Calculated properties

Compound; System; Method; Bader charge on Zr in the ground state [e]; QTAIM charge of Zr in the presence of the core hole, including the hole's charge [e]
ZrO2(-111) (monoclinic, hydroxylated, bridging OH at 4.5 nm⁻²); "surface Zr atom (bonded to 6 O, and to I of the adsorbate; 1.6 Å below the adsorbate-free surface's top heavy atom) beside intact adsorbed EtI, coverage = 0.75/nm2"; r2SCAN on r2SCAN+rVV10 geometries; 2.61; 2.65